DFT results

Q: What does r2SCAN+rVV10 give for the (01-1) surface of InRe4C14O14I3 (space group P-1) (remark: perhaps lowered by a distortion)?
A: The E$_{surf}$ is 0.07 J/m².

Task: estimate the r2SCAN meta-GGA result for ZrVTc$_{2}$ (space group Fm-3m).
Answer: mean atomic volume 15.5 Å3/atom

Q: What does r2SCAN meta-GGA give for Sc3Sb2Se (space group C2/m)?
A: The E$_{f}$ is -1.35 eV atom⁻¹.

Q: What does r2SCAN meta-GGA give for a neutral C-site vacancy (VC) in Nb$_{3}$C$_{2}$ (space group Fddd) (C-rich)?
A: The formation energy is 2.07 eV.

Q: What does r2SCAN meta-GGA give for LaNiSi2 (space group Cmcm)?
A: The computed energy gap is 0.00 eV.

Q: What does vdW-DF3-opt2 give for Ba$_{2}$Ga (space group I4/mmm)?
A: The magnetic moment is 0.00 μB/atom.

Q: What does r2SCAN+rVV10 give for Ti$_{4}$NiAg (space group P4/mmm)?
A: The ρ$_{calc}$ is 6.34 g/cc, the formation energy with respect to competing phases is -1 meV per atom, the cohesive energy is 4.79 eV atom⁻¹ and the density of states at the Fermi level is 0.66 per eV per atom.

Task: estimate the r2SCAN meta-GGA result for GdGaGe (space group I4$_{1}$md).
Answer: magnetic moment 0.00 μB/atom